Computed values

Task: estimate the PBEsol result for RuRh3Sn8 (P422).
Answer: K_0 129 GPa

Task: estimate the r²SCAN result for YTiB4 (Immm).
Answer: V/N 10.3 Å3/atom

Q: What does r²SCAN+rVV10 give for monoclinic AlB2N3 (Cm) (at 8 GPa)?
A: The distance from boron to the furthest atom in its first coordination sphere is 1.473 Å and the (V − V_0)/V_0 is -3.994 %.

Task: estimate the PBEsol result for Sr4CdHgAs4 (Cm).
Answer: V/N 27.9 Å3/atom